compound; symmetry; method; R at λ = 450 nm [%]; R at λ = 550 nm [%]; R at λ = 633 nm [%]; R at λ = 650 nm [%]
hexagonal HfCu₂Zn₃; P6/mmm; r2SCAN meta-GGA; 44; 55; 60; 61
PaOBr2; R3m; r2SCAN+rVV10; 17; 13; 10; 9
tetragonal Rh₂IrAl; I4/mmm; r2SCAN meta-GGA; 60; 64; 65; 65
cubic CaLaAgGa; F4̄3m; r2SCAN meta-GGA; 59; 62; 55; 54
trigonal PuBr₂; P3̄m1; r2SCAN+rVV10; 10; 10; 16; 17
orthorhombic LaPd₅Ga₇; Imm2; r2SCAN meta-GGA; 51; 55; 60; 61
tetragonal MoMnIr₂; P4/mmm; r2SCAN meta-GGA; 65; 64; 64; 64
orthorhombic BaPtAuAl₅; Imm2; r2SCAN meta-GGA; 57; 51; 52; 53
tetragonal ZrNi₂ZnAl₄; I4/mmm; r2SCAN meta-GGA; 46; 45; 44; 44
tetragonal La₂Ni₄AuP₃; P4̄m2; r2SCAN meta-GGA; 46; 46; 46; 46
orthorhombic V₅WMo₂; Pbam; r2SCAN meta-GGA; 58; 61; 63; 64
ScZrN2; P4/mmm; r2SCAN meta-GGA; 10; 70; 87; 88
rhombohedral YScAsSe; R3m; r2SCAN meta-GGA; 33; 27; 26; 26
LaAu2Ga2Sn; P-3m1; r2SCAN meta-GGA; 61; 66; 66; 66
tetragonal NiGa₂; I4/mmm; r2SCAN meta-GGA; 49; 52; 53; 53
Sc3IrSi3; C2/m; r2SCAN meta-GGA; 45; 42; 43; 43
Au10Zn2Bi; Fmmm; r2SCAN meta-GGA; 56; 59; 63; 65
hexagonal La₃RuAl₃Si₂; P6̄2m; r2SCAN meta-GGA; 52; 52; 50; 50
orthorhombic TiAsTe; Immm; r2SCAN meta-GGA; 52; 49; 50; 50
HfZrRhPd; F-43m; r2SCAN meta-GGA; 25; 48; 66; 70
monoclinic Ag₅AsSe₆; C2/m; r2SCAN meta-GGA; 40; 33; 35; 42
BaAg2Si2; P4/nmm; r2SCAN meta-GGA; 31; 46; 59; 59
rhombohedral EuCu₄As₂; R3̄m; r2SCAN meta-GGA; 43; 46; 45; 45
orthorhombic Sc₄Ni₂C₅; Pmm2; r2SCAN meta-GGA; 38; 46; 47; 47